| compound | space group | functional | area of the smallest commensurate cell on diamond(001) with at most 2% strain [Å²] | lattice-mismatch strain for the best simple fit to a diamond(001) substrate [%] |
|---|---|---|---|---|
| Zr<sub>4</sub>Ta<sub>5</sub>Os<sub>2</sub>Al | #38 | r²SCAN | 95 | 9.2 |